Q: What does HSE06 ΔSCF on r2SCAN+rVV10 geometries give for a surface Cu atom (bonded to O, and to F of the adsorbate; 0.7 Å below the adsorbate-free surface's top heavy atom) beside reacted HF (split into F (on Cu) and H (on O)) on pristine Cu2O (111) facet (surface coverage 0.81 nm⁻²) (remark: its lab check passed, but had no case like this; another termination may be more stable; the surface is metastable, as it has a lower form; includes a rearrangement of the slab; other products may be lower; less sure for a transition metal in a compound)?
A: The Cu 2p3/2 chemical shift referenced to the substrate's own Cu 2p3/2 line is -0.07 eV.